| Formula | Space group | Theory | Remark | Result |
|---|---|---|---|---|
| CuGaGeS4 | I-4, tetragonal | r2SCAN | - | average volume of copper atoms by Bader partitioning 13.9 Å3; average volume of gallium atoms by Bader partitioning 12.4 Å3; average volume of germanium atoms by Bader partitioning 13.1 Å3; average volume of sulfur atoms by Bader partitioning 25.4 Å3 |
| VNi12Al3 | P4/mmm, tetragonal | r2SCAN | - | site-projected magnetic moment of V -0.12 μB |
| Tl2AgNpCl8 | P2/m, monoclinic | r²SCAN+rVV10 | - | magnitude of the spin contribution to the silver magnetic moment in the presence of SOC 0.28 μB; magnitude of the spin contribution to the neptunium magnetic moment in the presence of SOC 2.70 μB |
| Na3PmAc2Te6 | C2/m, monoclinic | r²SCAN+rVV10 shifted to the HSE06 gap | 4f levels left out | theoretical onset–gap separation (E_onset − E_gap) 0.69 eV; absorption threshold for vertical transitions at α = 10 μm⁻¹ 2.86 eV; absorption coefficient at 589 nm from direct transitions 0.00 per μm; ideal solar conversion efficiency of a 0.5 micron thick PV cell without phonon-assisted absorption 7.2 % |
| Np2AsH2Se | P-3m1, trigonal | r2SCAN | - | intraband plasma frequency 1.57 eV; root-mean-square Fermi velocity 1.62 ×10⁵ m/s; ρλ 34.4 ×10⁻¹⁶ Ω m²; ωp,min 1.17 eV; ωp,max 1.73 eV; resistivity scaling figure of merit ρλ for the best axis 28.9 ×10⁻¹⁶ Ω m² |
| CdZn4Se4S | Imm2 | r²SCAN shifted to the HSE06 gap | - | static refractive index n(0) 2.43; high-frequency relative permittivity 5.92; refractive index at a wavelength of 589 nm 2.62; Δn(λ → ∞) 0.006; optical anisotropy Δn (589 nm) 0.008; absorption threshold for vertical transitions at α = 1 μm⁻¹ 2.35 eV |
| CoPdRh2O6 | Cmmm, orthorhombic | r²SCAN+U | - | average volume of cobalt atoms by Bader partitioning 10.0 Å3; average volume of palladium atoms by Bader partitioning 14.7 Å3; average volume of rhodium atoms by Bader partitioning 11.3 Å3; average volume of oxygen atoms by Bader partitioning 10.3 Å3 |
| Sr3Ga4Ge4 | C2/m, monoclinic | r2SCAN | - | average imaginary part of the interband relative permittivity (800–2500 nm) 21 |
| InNb4Te4Se4 | R3m, rhombohedral | HSE06 | - | largest sphere-integrated Nb moment magnitude 0.46 μB |
| NdRh2Ge2 | I4/mmm | r2SCAN | - | Im ε_inter at ħω = 3 eV 11; Im ε_inter at ħω = 5 eV 9.0 |
| SrGaTaO5 | C2/c | r²SCAN with spin–orbit coupling | - | spin splitting of the valence band 0.00 meV; linear-in-k valence-band spin-splitting parameter 0.00 eV Å; energy separation of the spin-split conduction bands 0.00 meV; linear spin-splitting coefficient of the conduction band 0.00 eV Å |
| MnIn4SnS8 | R3m, rhombohedral | r2SCAN | metallic, and in good metals electrons carry most of the heat | ratio of bulk modulus to shear modulus 2.58; longitudinal sound velocity 4.48 km s⁻¹; shear sound velocity 2.26 km s⁻¹; average acoustic velocity 2.54 km s⁻¹; characteristic Debye temperature Θ 265 K; theoretical minimum κL 0.62 W/mK |